{"compound": "HfPd4Zn5", "space_group": "No. 123", "system": "(1 0 1) slab, 12.1-Å-thick slab", "method": "DFT (PBEsol)", "surface energy [J/m²]": 1.8}